Computed values

Within DFT-r2SCAN, ErAl2Si2 [P-3m1] (remark: 4f moments left out) is found to have a net magnetic moment μ of 0.00 μ_B/atom. BaMn(PO4)F2 [P2_1/c] was studied in r2SCAN+U, where its net magnetic moment μ equals 0.00 μ_B/atom. Cu2CdSnTeS3 [Cm] was studied in DFT-r2SCAN, where its net magnetic moment μ equals 0.00 μ_B/atom. Within r2SCAN+rVV10, wolframite NiWO4 is found to have a net magnetic moment μ of 0.00 μ_B/atom.